Calculated properties

Q: What does rev-vdW-DF2 give for antimony on the tellurium site (next to 3 W) in WMoSe₂Te₂ in Pmm2 (substituted fraction x = 1/8) (remark: doubtful: it includes the strain energy of another functional's geometry)?
A: The substitution energy is 1.23 eV.

Q: What does r2SCAN give for yttrium on the lanthanum site in LaScC in Pmmn (substituted fraction x = 1/12)?
A: The substitution energy is -0.16 eV.

Q: What does mBEEF give for bismuth on the arsenic site in LiFeAs₂O₇ in C2 (substituted fraction x = 1/6) (remark: doubtful: it includes the strain energy of another functional's geometry)?
A: The substitution energy is 3.50 eV.

Q: What does HSE06 give for Au substituting for Ag (site 1 of 2) in Ag2CuAsS4 in I-4 (1 in 8)?
A: The substitution energy is 0.69 eV.